Simulation summary

In5As3Sb2 (No. 8)
functional: DFT (PBE)
mean In–neighbor distance (4 nearest neighbors): 2.759 Å

In4AlP4As (No. 8)
functional: r2SCAN meta-GGA
mean In–neighbor distance (4 nearest neighbors): 2.566 Å

Y2InGaAl2N6 (P1)
functional: DFT (PBE)
mean In–neighbor distance (4 nearest neighbors): 2.161 Å

In2GaAl2Sb5 (No. 8)
functional: DFT (PBE)
mean In–neighbor distance (4 nearest neighbors): 2.852 Å
mean Ga–neighbor distance (4 nearest neighbors): 2.710 Å

AlInPSb (No. 8)
functional: DFT (PBE)
mean In–neighbor distance (4 nearest neighbors): 2.684 Å
mean Al–neighbor distance (4 nearest neighbors): 2.584 Å

In2GaP3 (Cmc21)
functional: DFT (PBE)
mean In–neighbor distance (4 nearest neighbors): 2.576 Å

InAlS3 (No. 8)
functional: DFT (PBEsol)
mean In–neighbor distance (4 nearest neighbors): 2.503 Å

Al5InP2As3Sb (No. 8)
functional: r2SCAN meta-GGA
mean In–neighbor distance (4 nearest neighbors): 2.584 Å
mean Al–neighbor distance (4 nearest neighbors): 2.480 Å

InGaN2 (No. 8)
functional: DFT (PBEsol)
mean In–neighbor distance (4 nearest neighbors): 2.154 Å
mean Ga–neighbor distance (4 nearest neighbors): 1.958 Å

AlIn2Ga3P6 (No. 8)
functional: r2SCAN meta-GGA
mean In–neighbor distance (4 nearest neighbors): 2.593 Å
mean Al–neighbor distance (4 nearest neighbors): 2.434 Å

Al4In2P3As3 (No. 8)
functional: r2SCAN meta-GGA
mean In–neighbor distance (4 nearest neighbors): 2.564 Å
mean Al–neighbor distance (4 nearest neighbors): 2.432 Å

InGaO3 (No. 8)
functional: DFT (PBEsol)
mean In–neighbor distance (4 nearest neighbors): 2.090 Å

Al3InBP5 (No. 8)
functional: r2SCAN meta-GGA
mean In–neighbor distance (4 nearest neighbors): 2.515 Å
mean Al–neighbor distance (4 nearest neighbors): 2.359 Å

InGaAl4P6 (No. 21)
functional: DFT (PBEsol)
mean In–neighbor distance (4 nearest neighbors): 2.514 Å